Task: estimate the DFT (r2SCAN) result for Zr4Te5S3 (Cm) (remark: doubtful: it includes the strain energy of another functional's geometry).
Answer: formation energy referenced to the P63mc phases of ZrTe₂ and ZrS₂ 15.84 meV per atom